{"formula": "Sr2Rh3CuSb4", "sg": "P-4m2", "xc": "r2SCAN", "product of resistivity and electron mean free path along the least favourable axis [×10⁻¹⁶ Ω m²]": 30.4}
{"formula": "orthorhombic strontium cerate (SrCeO3)", "sg": "Pnma, no. 62", "xc": "r2SCAN", "mh* (∥ c) [m₀]": 3.1, "effective hole mass parallel to b [m₀]": 3.4, "hole effective mass along a [m₀]": 3.6}
{"formula": "monoclinic C2H3N5O2", "sg": "P2_1/c, no. 14", "xc": "HSE06", "calculated bandgap energy [eV]": 4.82}
{"formula": "rhombohedral U2EuCaO8", "sg": "R-3m, no. 166", "xc": "r2SCAN", "bulk modulus [GPa]": 163}